MgZr6Al (space group P4/mmm) was studied in PBEsol, where its B0 equals 95 GPa.
Within PET-MAD-S 1.6 (machine-learned potential), Ag1 Pd1 Rh1 Ti1 (space group Pmmm) is found to have a B0 of 169 GPa.
Within MACE-MPA-0 (machine-learned potential), Mo3 Ta4 (space group I4/mmm) is found to have a B0 of 260 GPa.
Within MACE-MPA-0 (machine-learned potential), K2NaRhH6 (space group P-3m1) is found to have a B0 of 14 GPa.
Within PET-OMAD-S (machine-learned potential), Ca4BiSeSI (space group I-4m2) is found to have a B0 of 42 GPa.
Within CHGNet 0.3.0+D3(BJ) (machine-learned potential), Au1 Co1 Na2 O4 (space group Cm) (remark: doubtful: it relaxed to a cell whose proportions differ from the given one's by over 8%) is found to have a B0 of 44 GPa.
Y3InO (space group Pm-3m) was studied in PBEsol, where its B0 equals 90 GPa.
Li2PbSSe2 (space group Cmc21) was studied in PBE0-1/3, where its B0 equals 28 GPa.
Within PBEsol, Ru1 Ti2 Zn1 (space group P4/mmm) is found to have a B0 of 169 GPa.
Within SevenNet-l3i5 (machine-learned potential), Ag1 O5 P1 Zr1 (space group C2/c) is found to have a B0 of 89 GPa.
Within r2SCAN, Ag2 Au1 In1 (space group P4/mmm) is found to have a B0 of 101 GPa.
Within HISS, C2 La4 Si1 Sn1 Y2 (space group I4/mmm) is found to have a B0 of 76 GPa.
Within MACE-MPA-0 (machine-learned potential), Hf6 Ir1 Mn3 Ni2 (space group Immm) is found to have a B0 of 149 GPa.
Within PBEsol, CoMoF6 (space group R-3) (remark: not the ground state) is found to have a B0 of 27 GPa.
Bi1 La1 Na2 S2 Te2 (space group P2/m) was studied in PBEsol, where its B0 equals 33 GPa.
ZnTiPt6 (space group P4/mmm) was studied in PBEsol, where its B0 equals 257 GPa.
Within SevenNet-0 (machine-learned potential), Sb1 Sc2 Sn1 (space group R-3m) (remark: doubtful: it relaxed to a cell whose proportions differ from the given one's by over 8%) is found to have a B0 of 61 GPa.
Within MACE-MPA-0 (machine-learned potential), O1 Sr1 Te1 Zn1 (space group P6_3mc) is found to have a B0 of 42 GPa.
Within r2SCAN, molybdenum monoarsenide (space group P-6m2) is found to have a B0 of 197 GPa.
Al1 In1 O6 Sn1 Sr1 (space group R3) was studied in MACE-MPA-0+D3(BJ) (machine-learned potential), where its B0 equals 102 GPa.
Mo3HfS7Te (space group P3m1) was studied in HSE06+D3(BJ), where its B0 equals 67 GPa.
In2 N3 Sc1 (space group Imm2) was studied in PET-OMat-S (machine-learned potential), where its B0 equals 124 GPa.
Cd4 Hg2 S3 Te3 (space group Cm) was studied in Stillinger-Weber (force field), where its B0 equals 51 GPa.
Within PBEsol, C1 Cd1 Y3 (space group Pm-3m) is found to have a B0 of 77 GPa.